Computed values

Compound; Symmetry; Case; Method; Remark; Result
β-Ga2O3; -; interstitial H, charge +1; DFT-r2SCAN; such values missed their lab check, which had only other elements; "initial-state Ga 2p binding-energy shift from the perfect crystal (mean over 2 atoms 2.4 Å from the defect's centre) 0.72 eV; initial-state Ga 2p binding-energy shift from the perfect crystal (mean over 2 atoms 2.5 Å from the defect's centre, the lower in value of 2 sorts there) 0.54 eV; initial-state Ga 2p binding-energy shift from the perfect crystal (one atom 2.5 Å from the defect's centre, the higher in value of 2 sorts there) 0.60 eV; initial-state Ga 2p binding-energy shift from the perfect crystal (one atom 2.6 Å from the defect's centre) 0.50 eV"
wurtzite GaN; P63mc, no. 186; N vacancy, charge +1; DFT-r2SCAN; such values missed their lab check, which had only other elements; "initial-state Ga 2p binding-energy shift from the perfect crystal (mean over 3 atoms 1.9 Å from the defect's centre) 0.98 eV; initial-state Ga 2p binding-energy shift from the perfect crystal (one atom 2.0 Å from the defect's centre) 1.04 eV"